r²SCAN run on Hf9Ta7N24 (hafnium tantalum nitride) (P2), (111)-oriented surface finished: surface energy = 1.41 J/m^2
r²SCAN run on TiReSi4 (P4/mmm), (102) surface finished: surface energy = 1.86 J/m^2
r²SCAN run on Sc3IrO (Cmcm), (130) surface finished: surface energy = 1.28 J/m^2
r2SCAN+rVV10 run on lithium cesium molybdate(100) surface (F-43m) finished: surface energy = 0.42 J/m^2